1. orthorhombic YPd (space group Cmcm), (010) facet: r2SCAN r2SCAN-calculated energy of nondissociative adsorption of CH₄ -0.13 eV
2. hexagonal NiRhGe (space group P6̄2m), (112̄1) facet: r2SCAN r2SCAN-calculated energy of nondissociative adsorption of CH₄ -0.23 eV
3. trigonal LaLuAg₂Pb₂ (space group P3m1), (101̄2) facet: r2SCAN r2SCAN-calculated energy of nondissociative adsorption of CH₄ -0.20 eV
4. orthorhombic TbNi₂As₂ (space group Pnma), (001) facet: r2SCAN r2SCAN-calculated energy of nondissociative adsorption of CH₄ -0.28 eV
5. tetragonal HfIrPd₂ (space group P4/mmm), (111) facet: r2SCAN r2SCAN-calculated energy of nondissociative adsorption of CH₄ -0.09 eV, EFS(CH₄ dissociation, adjacent fragments, r²SCAN) -0.71 eV
6. hexagonal ScCuGe (space group P6̄2m), (112̄1) facet: r2SCAN r2SCAN-calculated energy of nondissociative adsorption of CH₄ -0.35 eV
7. cubic RhCu₇ (space group Fm3̄m), (111) facet: r2SCAN r2SCAN-calculated energy of nondissociative adsorption of CH₄ -0.13 eV, EFS(CH₄ dissociation, adjacent fragments, r²SCAN) 0.23 eV
8. HoAgPb (space group P63mc), (10-12) surface: r2SCAN r2SCAN-calculated energy of nondissociative adsorption of CH₄ -0.25 eV